Computed values

We ran r²SCAN on an In atom (with a share of the trapped electrons; neighbours O at 2.14, 2.16, 2.17 and 2.18 Å; nearest metal In at 3.05 Å; 5.47 Å from the defect) at interstitial H (charge -1; as a hydroxyl; nearest metals In at 2.6 Å, In at 2.7 Å, In at 2.7 Å, In at 3.0 Å and In at 3.1 Å) in a-In-Zn-O (cation ratio In:Zn = 5:1) (remark: not checked against measurements; a learned potential made the glass; it may ionize in a larger cell; metals trap two of the electrons, and in HSE06 such forms are almost never as stable as charge +1; includes a lasting rearrangement of the glass; without the cell's charged background, about 0.2 eV higher per unit of positive charge; with the core hole its sign may differ) and found that its In 1s XPS binding energy shift (initial-state approximation) referenced to the mean of all In sites in the defect-free film is 0.24 eV and its ΔEB(In 1s, initial state) with respect to the same site in the defect-free cell is -0.08 eV.
When an In atom (bonded to 6 O; 2.71 Å from the defect) at interstitial H (charge -1; as a hydroxyl; nearest metals Ga at 2.4 Å, In at 2.5 Å, In at 2.7 Å, In at 2.9 Å and In at 3.0 Å) in a-In-Ga-O (cation ratio In:Ga = 2:1) is calculated with r²SCAN (remark: not checked against measurements; a learned potential made the glass; the structure isn't a minimum in HSE06; it may ionize in a larger cell; metals trap two of the electrons, and in HSE06 such forms are almost never as stable as charge +1; without the cell's charged background, about 0.2 eV higher per unit of positive charge; with the core hole its sign may differ), the In 1s XPS binding energy shift (initial-state approximation) referenced to the mean of all In sites in the defect-free film is -0.29 eV and the ΔEB(In 1s, initial state) with respect to the same site in the defect-free cell is -0.36 eV.
We ran r²SCAN on an In atom (with a share of the trapped electrons; neighbours O at 2.17, 2.18 and 2.19 Å; nearest metal Zn at 3.01 Å; 1.89 Å from the defect) at an O vacancy with one H 2.7 Å away (charge -1; as H on metal; the missing O was bonded to 4 In; the metals nearest to the vacant site are In at 1.9 Å, In at 2.3 Å, In at 2.6 Å, In at 2.7 Å and In at 2.8 Å) in non-crystalline In–Ga–Zn oxide with [In]:[Ga]:[Zn] = 3:1:1 (remark: not checked against measurements; a learned potential made the glass; it may ionize in a larger cell; metals trap two of the electrons, and in HSE06 such forms are almost never as stable as charge +1; without the cell's charged background, about 0.2 eV higher per unit of positive charge; with the core hole its sign may differ) and found that its In 1s XPS binding energy shift (initial-state approximation) referenced to the mean of all In sites in the defect-free film is 0.05 eV and its ΔEB(In 1s, initial state) with respect to the same site in the defect-free cell is -0.03 eV.
When an In atom (bonded to 5 O; 3.42 Å from the defect) at an O vacancy (charge +2; the missing O was bonded to 3 In; nearest metals In at 2.0 Å, In at 2.5 Å, In at 3.4 Å, In at 3.5 Å and In at 3.7 Å) in a-In-Zn-O (cation ratio In:Zn = 2:1) is calculated with r²SCAN (remark: not checked against measurements; a learned potential made the glass; without the cell's charged background, about 0.2 eV higher per unit of positive charge; with the core hole its sign may differ), the In 1s XPS binding energy shift (initial-state approximation) referenced to the mean of all In sites in the defect-free film is -0.19 eV and the ΔEB(In 1s, initial state) with respect to the same site in the defect-free cell is -0.08 eV.